First-principles data

SeO2 → SeO + O (gas phase) / PBE0-D3(BJ)//ωB97X-D3(BJ) (remark: not checked against measurements) / energy required to break the bond at T = 0 K: 3.89 eV